- stannite Cu2ZnSiTe4: DFT (LDA) formation enthalpy 0.00 eV atom⁻¹